Calculated properties

compound & system & method & Bader charge of the Se atom (defect charge 0) [e] \\
\hline
wurtzite cadmium monosulfide & selenium atom occupying a sulfur lattice site (SeS) & r2SCAN+rVV10 & -0.83 \\